Calculated properties

We ran the filling of voids (a learned potential's choice of filling) on perovskite ScVO3 and found that its Li atoms taken up per formula unit is 0.5.